DFT results

Calculations on V substituting for W (next to 3 S and 3 Te) in Ta2W2S7Te (P3m1) (1 in 8) with SOGGA11 (remark: doubtful: the cells may differ in a second way, such as a distortion that only some of them made, so their differences needn't come from the stated change) yield a mean density of states in a window of roughly ±0.4 eV centred on EF of 0.441 states/eV per atom.
Calculations on an Al atom occupying a Fe lattice site (next to 8 Fe) in D03 GaFe3 (Fm-3m, no. 225) (substituted fraction x = 1/24) with r²SCAN yield a mean density of states in a window of roughly ±0.4 eV centred on EF of 0.754 states/eV per atom, a spin polarisation of the electronic states near the Fermi level of -56.03 %, a total spin moment ms of the cell of 57.97 μB and a largest local magnetic moment (spin contribution) of 2.712 μB.
Calculations on a neutral H interstitial in Hf2V2C3N (Pmmm) (32-atom cell) with GGA-PBEsol yield a mean density of states in a window of roughly ±0.4 eV centred on EF of 0.473 states/eV per atom.
With r²SCAN, we obtain for a Sn atom occupying a Sc lattice site in AlB2-type ScB2 (P6/mmm, no. 191) (substituted fraction x = 1/8) a mean density of states in a window of roughly ±0.4 eV centred on EF of 0.287 states/eV per atom.
With r²SCAN, we obtain for a Mn atom occupying a Ni lattice site in NiIrV6 (Pm-3, no. 200) (substituted fraction x = 1/4) a mean density of states in a window of roughly ±0.4 eV centred on EF of 0.850 states/eV per atom.
Calculations on Sc substituting for Y in CrB-type YSi (Cmcm) (1 in 16) with HSE06 yield a mean density of states in a window of roughly ±0.4 eV centred on EF of 0.406 states/eV per atom.
Calculations on AlY3C3 (Pmma, no. 51) with HSE06 yield a mean density of states in a window of roughly ±0.4 eV centred on EF of 0.247 states/eV per atom.
With v2-sregTM, we obtain for a neutral vacancy on the Ta sublattice in WTaCN (P-6m2, no. 187) (calculated in a cell of 32 atoms) a mean density of states in a window of roughly ±0.4 eV centred on EF of 0.227 states/eV per atom.